Formula, Space group, Method, Phonon energy below which half of the resistivity at 77 K lies [meV]
Hf3B4, Immm, PBEsol with spin–orbit coupling, 18
Pd₂Si (dipalladium silicide), "Pnma, no. 62", DFT-r2SCAN, 9.2
Ta₄NbRh, "Cmmm, no. 65", DFT-r2SCAN, 17
Ho₂NiAs₂, "P6₃/mmc, no. 194", DFT-r2SCAN, 7.5
LaNiSi, "I4₁md, no. 109", DFT-r2SCAN, 12
NiIrZn₂, "P4/mmm, no. 123", DFT-r2SCAN, 11
AuCu3-type LaPb₃, -, DFT-r2SCAN, 6.5
BaCu, "P6₃/mmc, no. 194", DFT-r2SCAN, 8.0